First-principles data

Formula; Space group; System; Theory; Remark; Electron-phonon resistivity at 300 K [uOhm cm]; measured
TiMo₂Cu; No. 216; -; r2SCAN meta-GGA; doubtful; 58; -
Ta₃W₂N₅; No. 187; -; DFT (PBEsol); -; 92; -
Mg3PtAl3Si2; P-62m; -; r2SCAN meta-GGA; -; 12; -
AlTi; No. 67; -; DFT (PBEsol); doubtful: it relaxed to a cell whose proportions differ from the given one's by over 8%; 44; AlTi (phase not stated): resistivity = 48.5 μΩ cm (fused sample)
TaWNb; Amm2; -; r2SCAN meta-GGA; -; 11; -
Y₂ZrZn; No. 99; in the unit cell of Sc₂ZrZn; r2SCAN meta-GGA; doubtful; 123; -
Ti₆ZnSb₂; No. 189; -; r2SCAN meta-GGA; -; 53; -
SrMg2PtGe; I4mm; -; DFT (PBEsol); -; 16; -
RuCu; No. 38; -; DFT (PBEsol); -; 41; -
Si₇C; No. 38; (010) in-plane biaxial strain of -2%; DFT (PBEsol); doubtful; 54; -
Hf₃TaCN₃; No. 156; -; DFT (PBEsol); -; 34; -
ScZr₃; No. 25; -; DFT (PBEsol); -; 51; -
LaPdGeC; P4/nmm; -; r2SCAN meta-GGA; -; 47; -
TiNb₂Ta₂N₅; No. 156; in the unit cell of TiNb₂Mo₂N₅; r2SCAN meta-GGA; -; 41; -
Cu6InSn; P-6m2; on the lattice of Ni6InSn; r2SCAN meta-GGA; -; 5; -
V2PdCu; P4/mmm; on the lattice of V2NiCu; r2SCAN meta-GGA; -; 19; -
Ti₃ZnAl₂; No. 123; -; DFT (PBEsol); -; 26; -
HfTaCd; No. 129; -; r2SCAN meta-GGA; -; 39; -
Al; Fm-3m; +2.25% shear strain between [001] and [110]; DFT (PBEsol); -; 2; unstrained Al (Fm-3m): resistivity = 2.8 μΩ cm (293 K)
SrCaNiGa; No. 160; -; DFT (PBEsol); -; 27; -
VMo₃; No. 225; in the unit cell of NbMo₃; r2SCAN meta-GGA; -; 6; -
Ta₃W₂Nb; No. 35; -; r2SCAN meta-GGA; -; 16; -
WTaAl10; P312; -; DFT (PBEsol); -; 17; -
Pd₂AuAl; No. 123; -; DFT (PBEsol); -; 6; -